{"compound": "triclinic Fe7Ge5O18", "space_group": "P1", "method": "r²SCAN+U+rVV10", "largest longitudinal piezoelectric stress coefficient [C/m²]": 0.65, "largest longitudinal piezoelectric strain coefficient [pC/N]": 4.58, "largest piezoelectric shear coefficient [pC/N]": 13.3, "hydrostatic piezoelectric coefficient [pC/N]": 0.8, "largest transverse coefficient e31,f of a clamped film [C/m²]": 0.78}
{"compound": "orthorhombic Ti6Ge3As2", "space_group": "Ibam", "method": "r²SCAN", "formation energy [eV per atom]": -0.81}
{"compound": "Cu2ZnSiTeSe3", "space_group": "P1", "method": "r²SCAN+rVV10", "calculated band gap [eV]": 1.04}
{"compound": "YPt7Ge2", "space_group": "I4/mmm", "method": "isotropic Eliashberg theory in PBEsol", "superconducting temperature by isotropic Eliashberg theory [K]": 0.0}
{"compound": "orthorhombic Mn3Cu5", "space_group": "Cmmm", "system": "(010) surface plane", "method": "r²SCAN", "surface energy [J/m²]": 1.64}
{"compound": "Ga2Ge4O10(O2)", "space_group": "P-1", "method": "DD-RSH-CAM with spin-orbit coupling", "calculated excess of the least direct gap over the band gap by DD-RSH-CAM [eV]": 0.01}
{"compound": "orthorhombic Ta2Pt3Se8", "space_group": "Pbam", "method": "AMSET without the carriers' screening of phonons (r²SCAN's bands fitted to HSE06's, with spin-orbit coupling)", "mobility of holes at 300 K by AMSET [cm²/(V s)]": 28, "peak power factor with holes at 300 K by AMSET [μW/(cm K²)]": 7.5, "Seebeck coefficient with 10¹⁹ holes per cm³ at 300 K by AMSET [μV/K]": 369, "peak figure of merit with holes at 300 K for an assumed lattice": 0.21, "mobility of holes at 300 K by AMSET along the second-best axis [cm²/(V s)]": 29, "rate at which polar phonons scatter holes in the pure crystal at 300 K [per ps]": 48.2}
{"compound": "Cu2CdSiTe4", "space_group": "I-42m", "system": "gap: HSE06, wavelength: 589, thickness: 500", "method": "r²SCAN with independent particles and HSE06's gap, where absorption reaches 1 per μm", "photon energy at which absorption reaches 1 per μm [eV]": 1.17}
{"compound": "tetragonal LaNiCuSn2", "space_group": "P4/nmm", "method": "r²SCAN", "formation energy [eV per atom]": -0.56}
{"compound": "trigonal Zr3Te4S2", "space_group": "P3m1", "method": "rev-vdW-DF2", "density [g/cm³]": 5.69, "energy above competing phases [meV/atom]": 27, "states at Fermi level [per eV per atom]": 0.21}
{"compound": "tetragonal CsNb4O5F", "space_group": "P4/mmm", "method": "r²SCAN, from the Fermi surface", "mean plasma frequency [eV]": 2.53}
{"compound": "orthorhombic Sc2OSe2", "space_group": "Pnma", "method": "HSE06", "calculated band gap [eV]": 2.33}
{"compound": "cubic ScTa3N4", "space_group": "Pm-3m", "method": "r²SCAN, with independent particles", "film's extinction coefficient k at 365 nm": 1.69, "film's refractive index n at 365 nm": 0.63}
{"compound": "Pu2Ga3Al", "space_group": "P63/mmc", "method": "r²SCAN", "share of sunlight that a flat surface absorbs [%]": 40, "transmittance of daylight through a film 10 nm thick [%]": 17.8, "plasmonic quality −ε1/ε2 at 555 nm": 0.00, "reflectance at 555 nm [%]": 57}
{"compound": "rhombohedral InSbTe3", "space_group": "R3m", "method": "HSE06", "calculated least direct gap [eV]": 1.26}
{"compound": "tetragonal KAlTe2", "space_group": "I4/mcm", "method": "r²SCAN+rVV10", "density [g/cm³]": 4.21, "energy above competing phases [meV/atom]": -84, "cohesive energy [eV/atom]": 3.37}